At the rev-vdW-DF2 level, the band of the skeletal bend at C bonded to three C and Hf (mixed with the skeletal bend at Hf bonded to six C and two O; skeletal bend at CH bonded to two C and Hf; the lower in wavenumber of 2 such; one mode per cell) at the reacting site after the step O-H* + Hf(MeCp)2Me(OMe) → O-Hf(MeCp)Me(OMe)* + MeCpH on Q³ α-cristobalite SiO₂(101) surface (4.9 SiOH nm⁻²) (in-plane cell area of 1.6 nm²) (remark: not checked against measurements; the product may have lower forms) shows an IR intensity per cell with the field normal to the surface of 0.0 km/mol.